DFT results

Q: What does r2SCAN+rVV10 give for the reaction O-H* + HfCl4 → O-HfCl3* + HCl at a full inhibitor layer of acetic acid (bound by AcOH + OH* → C2H3O2* + H2O; 5.6 per nm²), less one molecule per cell, on Cu2O(100) with 5.6 bridging OH per nm² (a model of copper's native oxide) (1.43 nm² cell) (remark: not checked against measurements)?
A: The net reaction energy with reactants and products at infinite separation is -1.10 eV.

Q: What does PBEsol give for the band of the bend of OH bonded to Si (mixed with the Si-O stretch of OH bonded to Si; motion of the slab's own bonds; the lower in wavenumber of 2 such; one mode per cell) at the reacting site before the step O-H* + O-SiH3* → (O)2SiH2* + H2 (earlier: SiH3(NiPr2) binds at O-H and loses NiPr2 as HNiPr2) on amorphous SiO₂ surface model (OH coverage = 4.1 nm⁻²) (computational cell 1.5 nm² in area) (remark: not checked against measurements; one small patch, and a learned potential made the glass; rough, from few k-points)?
A: The IR band intensity per simulation cell (sum over both field directions parallel to the surface) is 8.3 km/mol.

Task: estimate the r2SCAN with HSE06 band edges result for an interstitial iron atom (Feᵢ) in cubic carbon (C) [Fd3̄m] (Δμ_i = 0 for all elements, relative to the elemental phases) (remark: a lower state may be missing; not checked against measurements).
Answer: formation energy (E_F = E_g/2) 15.06 eV and energetically most favorable charge state, Fermi level halfway between VBM and CBM 0.00 e

Q: What does HSE06 give for a vacancy of Si in HfSiO4 [I41/amd] (charge 0, spin 1, about C1 symmetry, nucleus: O with 1 O at 1.21 Å, part of the defect and with the most spin) (remark: a lower, rearranged state exists; the state is in doubt)?
A: The spin-up minus spin-down p occupation in the atom's PAW sphere is 0.916 electrons.

Q: What does r2SCAN+rVV10 give for Sr-doped polar orthorhombic ZrO₂ (Pca2₁) with Sr on 3.12% of cation sites and charge-compensating vacancies on 1.56% of O sites ((111) film, ε_xx = ε_yy = +2%, single SQS cell (Zr₃₁SrO₆₃), lowest unconstrained switching pathway found, 32 f.u. switched)?
A: The transition-state volume per cation is 34.67 Å³ and the calculated band-gap energy (at the transition state) is 4.19 eV.

Task: estimate the PBE0-D3(BJ)//ωB97X-D3(BJ) result for the gas-phase dissociative electron attachment e⁻ + SiEt(NMe2) → Si(NMe2)⁻ + C2H5 (remark: not checked against measurements; a ground state's spin is unsure).
Answer: E_th (thermochemical, 0 K) 2.51 eV

Task: estimate the scalar-relativistic ωB97M-V result for an isolated pair of neutral As and Kr atoms (lowest electronic state found, spin-unrestricted) (remark: unlike r2SCAN's).
Answer: net number of unpaired electrons at 0.5 Å 1

Q: What does PBEsol give for half-Heusler MgPdSb [F-43m] (r2SCAN structure)?
A: The Sharvin conductance per unit area through the (001) plane is 0.656 ×10¹⁵ S/m², the Sharvin conductance per unit area through the (110) plane is 0.641 ×10¹⁵ S/m² and the Sharvin conductance per unit area through the (111) plane is 0.672 ×10¹⁵ S/m².

Task: estimate the LAK + Landauer transport result for the Ti-terminated NaCl-type TiN(111)/fcc Cu(111) heterostructure (stacking from bottom to top, 9:13 coincidence cell, strain ≤ 0.8%, close-packed rows rotated by 14° from one crystal to the next) (remark: the same calculation in r2SCAN missed its lab check on sharp joins of pure metals; an idealized interface).
Answer: area-specific resistance 1.43 fΩ m², mean electron reflection coefficient for incidence from the bottom TiN layer 66.5 %, R̄ (incident from top Cu) 60.2 % and area-normalised Landauer conductance, G/A 0.4432 ×10¹⁵ S/m²

Task: estimate the r2SCAN result for an As dangling bond (backed by two Ga and one Al) near the interface of Al2O3 on As-terminated GaAs(001) (1.0 Å into the GaAs from interface 2, the lower As-terminated (001) face of GaAs against Al2O3, total charge 0, reaction: As• + H2 → As-H + H) (remark: one path at one site in one model; the released atom ends up bonded, not free; not checked against measurements).
Answer: E_a,fwd 0.48 eV

Q: What does r2SCAN give for interstitial F at the Σ3 (112)[1-10] symmetric tilt grain boundary in fluorite CoSi2 (with 0.96 solute atoms per square nanometre)?
A: The minimum F–Si separation is 1.88 Å, the F solute Bader net charge is -0.96 e and the normal expansion relative to the clean grain boundary is -0.01 Å.

Task: estimate the DD-r2SCAN result for Cr on Si's site in 4H-SiC [P63mc] (in its lowest form at each charge) (remark: not checked against measurements).
Answer: lowest principal value of the elastic dipole tensor for q = +1, E_F = E_VBM (positive = expansive) -1.3 eV, intermediate principal value of the elastic dipole tensor (positive = expansive) for charge state +1, Fermi level at the VBM 2.7 eV and maximum principal elastic dipole, charge +1, E_F − E_VBM = 0 (positive for expansion) 3.9 eV

Q: What does HSE06 give for Mn on Zr's site in free-standing monolayer 1T-ZrS2 (remark: such sites, shapes and spins missed their lab check)?
A: The net spin magnetic moment (q = -2) is 5 Bohr magnetons, the nearest-neighbor distance of the Mn atom (to S) in the -2 charge state is 2.63 Å and the Bader net charge on manganese in charge state -2 is 1.29 e.

Task: estimate the transition-state theory on optB88-vdW//r2SCAN+rVV10 result for HfCl4 adsorbed on a full inhibitor layer of trichloro(propyl)silane (bound by Si(nPr)Cl3 + H* → SiC3H7Cl2* + HCl; 2.6 per nm²), less one molecule per cell, on a-Si₃N₄ with an areal density of 4.3 per nm² for NH₂ and 4.3 per nm² for NH (1.16 nm² of surface per supercell) (remark: not checked against measurements; one patch of a glass that a learned potential made; the slab has a lower form; with estimated vibrations).
Answer: 150 °C rate constant for desorption as the intact molecule, as log10(k/s⁻¹) 11.0 and 250 °C rate constant for desorption as the intact molecule, as log10(k/s⁻¹) 12.5

Task: estimate the ωB97M-V without VV10//ωB97X-D3(BJ) result for gaseous Sn(OtBu) (name: (tert-butoxo)tin).
Answer: net dipole moment 1.17 D

Q: What does LAK + Boltzmann transport with a constant mean free path give for tetragonal ditantalum boride (Ta₂B) [I4/mcm] (crystal structure from r2SCAN) (remark: the same calculation in r2SCAN missed its lab check; the lattice has imaginary phonons at 295 K in one or more functionals; so anisotropic that a polycrystal's value can lie far from the mean)?
A: The ordinary R_H (B ∥ a, B → 0, 295 K) is -1.13 ×10⁻¹⁰ m³/C, the R_H (ordinary, B → 0, B ∥ c, T = 295 K, negative if electron-like) is 1.14 ×10⁻¹⁰ m³/C and the ordinary R_H at 295 K (low-field limit, directional average, negative if electron-like) is -0.376 ×10⁻¹⁰ m³/C.